r2SCAN gives Ga2AuCuO4 (P-6m2) (remark: signs depend on the cell's orientation) an ions' part of the Pockels coefficient (r22) of -0.01 pm/V.
r2SCAN predicts that Cd3Te2Se (Cc) has a refractive indices for light polarised (along b) of 2.687, a refractive indices for light polarised (at θ = 48° from z and φ = 0° from x) of 2.690 and a refractive indices for light polarised (at θ = 42° from z and φ = 180° from x) of 2.695.